DFT results

* Ni2PPd (Cmcm), (010) surface plane, 8.3 Å film: r2SCAN meta-GGA γ_surf 1.68 J m-2
* CoNiSb2Zr2 (I-42d), (110) surface plane, 8.5 Å film: r2SCAN meta-GGA γ_surf 1.40 J m-2